First-principles data

* Mo6IrCu (#200): r²SCAN N(E) within ~0.4 eV of E_F 0.973 states/eV per atom
* Ti3Ni13 (#187): GGA-PBEsol lattice constant a 5.003 angstrom, length of lattice vector c 8.161 angstrom
* Pt2CuAl3 (#115): r²SCAN lattice constant a 4.133 angstrom, length of lattice vector c 5.887 angstrom
* Y2Nb2C3 (#2), neutral missing C atom (next to 2 Nb), 35 atoms per supercell: optB88-vdW N(E) within ~0.4 eV of E_F 0.562 states/eV per atom